1. biaxially strained Cl-covered Si(001)-(2×1), ε = +3.0%, reaction GeH4(g) + Cl* → H* + GeH3Cl(g) (exchange with a surface group; the two bonds swap partners) at a surface Si atom, in-plane supercell area 2.51 nm²: r2SCAN+rVV10 (remark: not checked against measurements) Ea (relative to the adsorbed state) 1.52 eV, ΔE‡ measured from the infinitely separated reactants 1.41 eV, activation energy of the reverse reaction starting from the adsorbed products 1.31 eV, max(Ej − Ei) over all states i and later states j of the reaction path, including the desorbed state 1.52 eV
2. hydrogen-terminated (100) surface of Si0.5Ge0.5 (2×1 reconstruction, one H per dimer atom), reaction Si-H* + TiCl4 → Si-TiCl3* + HCl (ligand exchange on a hydrogen-ended surface), in-plane supercell area 1.22 nm²: RPBE//r2SCAN+rVV10 (remark: not checked against measurements; one random arrangement of the alloy) Ea (relative to the adsorbed state) 1.66 eV, ΔE‡ measured from the infinitely separated reactants 2.16 eV, activation energy of the reverse reaction starting from the adsorbed products 0.25 eV, max(Ej − Ei) over all states i and later states j of the reaction path, including the desorbed state 2.16 eV
3. methylated amorphous SiO2 (a model of SiOCH), with 2.8 Si-CH3 and 1.4 OH per nm², reaction C3H9Si* + H2O → C3H10OSi + H* at a full inhibitor layer of (dimethylamino)trimethylsilane (bound by SiMe3(NMe2) + H* → SiC3H9* + C2H7N; 0.7 per nm²), 1.45 nm² cell: rev-vdW-DF2//r2SCAN+rVV10 (remark: r2SCAN+rVV10 missed its lab check on layers' densities and losses; one patch of a glass that a learned potential made; the slab may have a lower form) activation energy Ea referenced to the adsorbed state 1.35 eV, transition-state level, with the zero of energy at the separated reactants 1.06 eV, adsorbed-product state energy with respect to the isolated reactants -0.41 eV, energy of the separated products relative to the separated reactants 0.47 eV, by-product desorption energy 0.88 eV
4. GaN(0001) surface with spectator H adatoms away from the reaction site, reaction H2(g) + CH3* → H* + CH4(g) (exchange with a surface group; the molecule's H atom bonds to the surface group's C atom, and the rest of the molecule stays on the surface) at a surface Ga atom, 0.75 ML H coverage, H on an adjacent Ga, 1.05 nm² surface cell: ωB97M-V//r2SCAN+rVV10 (remark: not checked against measurements) Ea (relative to the adsorbed state) 1.14 eV, ΔE‡ measured from the infinitely separated reactants 0.87 eV, activation energy of the reverse reaction starting from the adsorbed products 1.40 eV, max(Ej − Ei) over all states i and later states j of the reaction path, including the desorbed state 1.14 eV